{"formula": "a free-standing (101) film of 6 cation layers cut from tetragonal (P42/nmc) Hf0.5Zr0.5O2", "case": "indexed on a 3.6 × 3.6 × 5.2 Å cell, Hf and Zr in alternate planes, bare, doped with 2 In for Hf and 1 O vacancy per 45 Å² cell, dopants in the middle layers", "xc": "r²SCAN+rVV10", "remark": "not checked against measurements; the doped film is only metastable; includes a rearrangement of a face", "ΔE_sol per In, C-type In₂O₃ → m-HfO₂ [eV per In]": 0.579, "magnitude of the dopant-induced change in the vacuum potential step across the slab [eV]": 0.33}